First-principles data

orthorhombic GaAlIn2P2As2 [Fmm2] / r2SCAN / atomic volume 24 Å3/atom
TaWMoAs2P [Cm] / SevenNet-l3i5 (machine-learned potential) / atomic volume 16 Å3/atom
SrMg2Ag [P4/mmm] / MACE-MPA-0 (machine-learned potential) / atomic volume 27 Å3/atom
ZnSnSb2 [R3m] / MACE-MPA-0 (machine-learned potential) / atomic volume 32 Å3/atom
monoclinic PdNi2Cs2Se4 [C2/m] / PBE / atomic volume 29 Å3/atom
orthorhombic NiSBr [Pmmn] / optB88-vdW / atomic volume 20 Å3/atom
monoclinic Ga2ZnLi2Na4 [Cm] / PBEsol / atomic volume 23 Å3/atom
Hf3ZrSe8 [C2/m] / SevenNet-0+D3(BJ) (machine-learned potential) / atomic volume 24 Å3/atom